r2SCAN+rVV10 predicts that the reaction Zr(dmae)2* + F* + Hdmae(g) → Zr(dmae)3* + HF(g) (dmae = 2-dimethylaminoethoxide) at a top Zr atom (originally bonded to 6 F; already out on the surface, 6.4 Å from its lattice site) on fluorinated monoclinic ZrO2(-111), with 18.0 F per nm² (in a rebuilt form of the surface, 1.33 nm² cell) (remark: not checked against measurements; crowded by its periodic images; includes a rearrangement of the surface; the surface has many rebuilt forms, and lower ones may exist; the surface is metastable, as it has a lower form) has a reaction energy for uptake of the ligand of 0.18 eV.
optB88-vdW//rev-vdW-DF2 predicts that N2H4* dissociation to 2 NH2* on Mo(110) with 2.3 ethylcyclopentadienyl (EtCp) per nm² (simulation cell of 1.75 nm² in the surface plane) (remark: the same calculation in rev-vdW-DF2 missed its lab check on clean surfaces' barriers; any barrier to entering the layer is left out) has an energy of the activated complex relative to the reactant in the gas phase of -0.71 eV.
r2SCAN on r2SCAN+rVV10 geometries gives an O atom (bonded to C, and to Al of the surface; O-C 1.21 Å, O-surface Al 1.87 Å; one of 2 alike) of intact adsorbed W(CO)6 on clean AlN(10-10) slab (areal coverage of 1.08 per square nanometer) (remark: at best metastable, as a reacted form is lower; a bond of the surface opens) a Bader charge on O in the ground state of -1.35 e, a QTAIM charge of O in the presence of the core hole, including the hole's charge of -0.82 e, a number of electrons gained by the adsorbate on core-hole formation from Bader analysis, which overestimates the charge transfer of 0.22 and a highest minus lowest initial-state O 1s core-level shift (CLS) among like atoms of 0.10 eV.
optB88-vdW//rev-vdW-DF2 gives the elementary step AlH3* + * → AlH2* + H* on Pt(111) (remark: the same calculation in rev-vdW-DF2 missed its lab check) an activation energy (Ea) relative to the adsorbed reactant state of 0.03 eV and an energy of the activated complex relative to the reactant in the gas phase of -3.26 eV.
HSE06 on r2SCAN+rVV10 geometries predicts that Li-P co-doped h-BN-like GaN (12.5% Li, 12.5% P of cation sites), constrained to be planar (no applied stress, one SQS realization with cell contents Ga36Li6P6N48) (remark: not checked against measurements) has an energy above the wurtzite phase of 364.9 meV per formula unit.
ωB97M-V/C-PCM//B3LYP-D4 predicts that aqueous-phase scission of the indium–oxygen bond in InF2(H2O)-OIn(OH)2(H2O) (a molecular model for In2O3) by the OH⁻ ion (reactants plus 3 explicit H2O, etchant conc. 1 M, hydrolysis route) (remark: this method missed its lab check; includes the metal's uptake of water; the metal may hold too few waters; forms with a further bridge, which can be much lower, were left out) has a G(product complex) − G(separated reactants) at 25 °C of -110.2 kJ mol⁻¹.
DD-r2SCAN predicts that a vacancy of Al in theta-Al2O3 (C2/m) (on the Al site with 4 O neighbours at a mean 1.77 Å, net spin 3 μB at charge +2 and 2 μB at charge +1) (remark: the same atoms are lower as another defect; the spin is unsure) has an ε(2+/+) − Ev of 1.15 eV and an Ec − ε(2+/+) of 7.50 eV.
rev-vdW-DF2 predicts that an ordered monolayer of the sulfonic acid C8H18O3S (R-SO3H → RSO3* + ½ H2, R = octyl) on pristine Ta(110) (5.21 molecules/nm², 2 per cell) (remark: this kind of calculation missed its lab check) has a height of the monolayer's topmost atom above that of the uncoated surface, excluding hydrogen atoms of 12.4 angstrom.
PBEsol predicts that 16-formula-unit rock-salt MgO supercell with 2 Y_Mg and 1 V_Mg (stress-free C2 cell, most stable ordering found, pseudocubic frame with a ≤ b ≤ c) (remark: the same calculation in r2SCAN+rVV10 missed its lab check) has a soft TO mode frequency for E ∥ a of 290 1/cm, a wavenumber of the soft transverse optical phonon polarised along b of 181 1/cm, a soft-mode frequency along the c axis of 181 1/cm, a fraction of the a-axis ionic permittivity due to the soft mode of 0.12, a soft-mode share of the b-axis lattice permittivity of 0.10 and a soft-mode share of the c-axis lattice permittivity of 0.10.
PBE0-D3(BJ)/SMD//B3LYP-D4 predicts that the aqueous-phase reaction between H2O and SiF3(OHf(OH)3) producing SiF3(OH) and Hf(OH)4 (1 M in pure H2O, no dissociation, no explicit solvent waters) (remark: checked against only a few measurements) has a reaction Gibbs energy ΔrG at 25 °C of 28.3 kJ mol⁻¹.
LDA on r2SCAN+rVV10 geometries gives a ferroelectric Pca2_1 Hf0.5Zr0.5O2(111) film sandwiched between Ru(0001) electrodes under short-circuit conditions (6 cation planes thick, ordered alloy, hcp Ru strained to fit the film, abrupt single-domain model, polarization counted from cubic fluorite, with Hf in place of all the outermost cations at its top interface, polarized away from the top interface) (remark: the same calculation in HSE06 missed its lab check) a Φn (P pointing away from the interface) of 1.44 eV, an electron SBH at the interface on the head side of the polarization vector of 1.70 eV, a Schottky barrier for holes ΦBp (P away from the contact) of 2.53 eV and a φBp at the interface where P points from the film into the electrode of 2.27 eV.
r²SCAN gives an extra Co atom in amorphous TiSi2O6 (charge -1, mean over cells' lowest sites) (remark: this method missed its lab check; a learned potential made the glass; charge or spin leaves the guest in some cells; an electronic state is unsure) a shortest interatomic distance from Co of 1.79 angstrom.
LAK ΔSCF on r2SCAN geometries predicts that the O atom (of those within 4 Å) whose 1s level changes most at interstitial H (charge -1) in amorphous indium-zinc oxide (1:3 In:Zn) (remark: not checked against measurements; a learned potential made the glass; some sites may ionize in a larger cell; some sites aren't minima in HSE06; some sites include a lasting rearrangement of the glass; most sites probably have a lower form) has a 1-sigma scatter of the oxygen 1s core-electron binding energy shift (ΔCEBE) across 28 sites of 0.34 eV.
PBEsol on r2SCAN+rVV10 geometries gives a short-circuited capacitor of wurtzite Al0.67Sc0.33N (0001) between a Pt(111) bottom electrode and an Au(111) top electrode (8 cation planes thick, ordered alloy with zigzag chains of the rarer cation, fcc Pt and fcc Au strained to fit the film, abrupt single-domain model, polarized toward the top interface) (remark: the same calculation in HSE06 missed its lab check) a Φn (P pointing away from the interface) of 1.45 eV, an electron SBH at the interface on the head side of the polarization vector of 1.19 eV, a Schottky barrier for holes ΦBp (P away from the contact) of 1.24 eV and a φBp at the interface where P points from the film into the electrode of 1.50 eV.
r²SCAN predicts that a Zn atom (bonded to 4 O; to 5 O without the defect; 2.85 Å from the defect) at an O vacancy (charge +2; the missing O was bonded to 4 Zn; nearest metals Zn at 2.0 Å, Zn at 2.2 Å, Zn at 2.6 Å, Zn at 2.9 Å and Zn at 3.3 Å) in amorphous gallium-zinc oxide (1:5 Ga:Zn) (remark: such values missed their lab check; a learned potential made the glass) has a ⁶⁷Zn quadrupole coupling C_Q (eQV_zz/h) of 12.0 MHz and an asymmetry parameter η of the electric field gradient tensor of 0.71.
r²SCAN gives an O atom (bonded to 4 In; 3.43 Å from the defect) at an O vacancy (charge +2; the missing O was bonded to 3 In; nearest metals In at 2.4 Å, In at 2.6 Å, In at 2.8 Å, In at 2.8 Å and Ga at 2.9 Å) in amorphous indium-gallium oxide (3:1 In:Ga) (remark: not checked against measurements; a learned potential made the glass; without the cell's charged background, about 0.2 eV higher per unit of positive charge; with the core hole its sign may differ) an initial-state ΔBE(O 1s) vs. the O mean in the defect-free film of 0.30 eV and an initial-state contribution to the O 1s binding energy shift, referenced to the same atom with no defect present of 0.03 eV.
PBEsol ΔSCF on r2SCAN+rVV10 geometries gives an F atom (in F5Ta; bonded to Ta; F-Ta 1.83 Å) of reacted TaF5 (turned into ClF5Ta (with Cl from the slab, on Si)) on Cl-terminated Si(100)-(2×1) (one Cl per dimer atom) (areal coverage of 0.85 per square nanometer) (remark: its lab check passed, but had no case like this; other products may be lower) a F 1s core-level binding energy (CLBE, from the surface's pre-adsorption vacuum level, aligned to one measured peak) of 691.79 eV.
r2SCAN-D4//ωB97X-D3(BJ) gives the gas-phase dissociative ionization e⁻ + Hf(iPr)(NMe2)3 → Hf(NMe2)3 + iPr⁺ + 2 e⁻ (remark: not checked against measurements) an Eth (thermochemical, 0 K) of 10.17 eV.
RPBE ΔSCF on r2SCAN+rVV10 geometries predicts that a Cl atom (bonded to W; Cl-W 2.30 Å) of intact adsorbed WOCl4 on Ir(111)-(2×2)-O (θ = 1/4, fcc sites) (areal coverage of 0.98 per square nanometer) (remark: not checked against measurements; partly dissociated, with a bond stretched by over 18%; at best metastable, as a reacted form is lower; a bond of the surface opens) has a ΔBE(Cl 2p3/2) vs. Cl bonded to W in WOCl4(g) (adsorbate-free surface work function Φ added) of -2.68 eV.
ωB97X-D3(BJ) predicts that gaseous SiCl3(iPr-amd) (name: trichloro(N,N'-diisopropylacetamidinato)silane) has a charge on the Si atom from Hirshfeld population analysis (HPA) of 0.36 e, a min. signed Hirshfeld charge on one Cl atom of -0.20 e, a Hirshfeld charge of the most positive chlorine atom of -0.14 e and a Hirshfeld charge of the N,N'-diisopropylacetamidinate ligand of 0.13 e.
HSE06 ΔSCF on r2SCAN+rVV10 geometries gives an N atom (in C8H21HfN2O; bonded to 2 C and Hf) of the adsorbed product of the step O-Hf(NEt2)3* + H2O → O-Hf(NEt2)2(OH)* + HNEt2 (earlier: Hf(NEt2)4 binds at O-H and loses NEt2 as HNEt2) on hydroxylated monoclinic HfO2 (-111) facet with 2.3 terminal OH and 2.3 μ-OH groups per nm² (areal coverage of 0.76 per square nanometer) (remark: not checked against measurements; the product may have lower forms) a core-level shift of N 1s, referenced to N bonded to 2 C and Hf in isolated gas-phase Hf(NEt2)4 of 0.01 eV.
r2SCAN+rVV10 gives the reaction Ga-O + HF → Ga-F + H-O of one molecule with one Ga-O bond in Ga2O3 with an amorphous structure (representative scissile bond of 1.9 Å, attacked Ga center 4-fold coordinated by O, departing O 3-fold by Ga, angled 101° and 137° from that bond) (remark: this method missed its lab check on reaction energies; a learned potential made the glass; other bonds change too; the search is unsure in glasses with a metal; the molecule falls apart with no barrier; includes a lasting rearrangement of the glass) a product-state energy with the free molecule plus empty glass as the zero of energy (negative = more stable) of -0.33 eV.
HSE06 on r2SCAN geometries gives Si3Ge (P-4m2) with As on 1.04% of the Si sites (3.8×10²⁰ cm⁻³) (ordered alloy, periodic array of neutral dopants, site beside 2 Si and 2 Ge, at the undoped r2SCAN lattice, site symmetry mm2, no spin-orbit coupling) (remark: not checked against measurements; another form is close in energy, and other methods may prefer it; the sampled k-points may miss some valleys) a height of the Fermi level above the conduction band bottom of 0.290 eV.
HSE06 on r2SCAN+rVV10 geometries predicts that wurtzite AlN with Ca on 16.7% of the cation sites and Si on 16.7% of the cation sites ((0001) film at 0% biaxial strain, one quasi-random Al32Ca8Si8N48 cell, lowest unconstrained path found for polarization reversal in 48 formula units) has a calculated energy band gap (at the transition state) of 3.59 eV.
r²SCAN gives an In atom (bonded to 6 O; to 5 O without the defect; 2.71 Å from the defect) at interstitial H (charge +1; as a hydroxyl; nearest metals In at 2.5 Å, In at 2.6 Å, In at 2.7 Å, In at 2.7 Å and Ga at 3.2 Å) in amorphous indium-gallium oxide (2:1 In:Ga) (remark: such values missed their lab check, which had only other elements; a learned potential made the glass) a ¹¹⁵In quadrupolar coupling constant C_Q of 188 MHz and an asymmetry parameter η of the electric field gradient tensor of 0.80.
r2SCAN+rVV10 gives a free-standing (100) film of 6 cation layers cut from polar orthorhombic (Pca21) ZrO2 (polar axis c, 1×2 cell, bare, doped with 1 Be for Zr and 1 O vacancy per 51 Å² cell, dopants in the outermost cation layer) (remark: not checked against measurements) a mean Be ECoN of 3.3, a mean Be–ligand bond length of 1.638 angstrom, an average Bader charge on the beryllium atoms of 1.74 e, a minimum distance r_min from Be to the O vacancy site of 3.21 angstrom and an average bond vector change in regions remote from the dopants of 0.01 angstrom.
r2SCAN on HSE06 geometries gives the Ir_In defect in bixbyite indium oxide (charge +3, spin 3/2, on the In site with 6 O at a mean 2.18 Å, about S6 symmetry, nucleus: In with 6 O at 2.09 to 2.38 Å, 3.4 Å from the atom with the most spin, mean of 6 alike) a net unpaired spin inside the atomic Voronoi polyhedron of 0.009 electrons.
LDA gives vacancy-compensated Er-doped Pca2₁ ZrO2, Er on 6.25% of cation sites and vacancies on 1.56% of O sites (εxx = εyy = -2% referred to the polar phase's (001) plane, this phase's own lowest-energy orientation, one SQS realization, Zr30Er2O63) (remark: not checked against measurements) a smallest of the three pseudocubic lattice parameters of 4.930 angstrom, an intermediate axis length of the pseudocubic unit cell of 5.115 angstrom and a maximum pseudocubic lattice parameter of 5.246 angstrom.
HSE06 ΔSCF gives a Si atom (bonded to 3 N at 1.74 to 1.82 Å and 1 Si at 2.44 Å; 1.8 Å from the defect's centre; 4.6 Å into the amorphous Si3N4 from the interface at the metal face (0001) of Al0.25Ga0.75N) at an N vacancy (charge +1; 5.3 Å into the amorphous Si3N4 from the interface at the N face (000-1) of Al0.25Ga0.75N) in a stack of Al0.25Ga0.75N with Si3N4 films on its polar faces (remark: atoms' shifts narrowly missed their lab check; one small model of the interface; includes a wider rearrangement of the stack; the frozen core made Si's shifts 12% too large in test molecules) a Si 2p core-level shift with respect to the mean binding energy in the interior of a-Si3N4 without the defect of -0.72 eV.
r²SCAN predicts that the Zn_Dy defect in Dy2O3 (dysprosium oxide) (Ia-3) (8a site, CN = 6 (O), d_avg = 2.28 Å) (remark: this charge state isn't settled) has a d_min(Zn–O), q = +1 of 2.15 angstrom and a displacement of Zn from the lattice site in charge state +1 of 0.00 angstrom.
RPBE on r2SCAN geometries gives Ir migration by the vacancy mechanism in HfC (Fm-3m) (on C's site, paired with a vacancy of C) (remark: not checked against measurements) a solute–vacancy binding energy (positive = attractive) of 0.36 eV.
r²SCAN gives BaTiO3 (barium titanate) (P4mm) (tetragonal perovskite, pulled along [111] with every other stress component zero) (remark: in r2SCAN the structure is unstable, or nearly so, even before it's strained) a volume change at 8.1% tensile strain of 7.0 %.